Computed values

formula & space group & functional & result \\
\hline
CsGe$_3$TaO$_9$ & P-6c2 & r²SCAN & quadrupole coupling size (Ge) 26.1 MHz; highest NQR line (Ge) 4.33 MHz; field gradient Vzz (Ta) -8.23 ×10²¹ V/m²; field gradient's asymmetry (Ta) 0.00; quadrupole coupling size (Ta) 631 MHz; highest NQR line (Ta) 135 MHz \\
trimagnesium dibismuthide (Mg$_3$Bi$_2$) & R-3c & r2SCAN+rVV10 & states at Fermi level with spin-orbit coupling 0.07 per eV per atom \\
HfRuGa & P-62m & r²SCAN & quadrupole coupling size (Ru) 84.0 MHz; highest NQR line (Ru) 25.2 MHz \\
La2AuIn & Fm-3m & r²SCAN & bulk modulus 57 GPa \\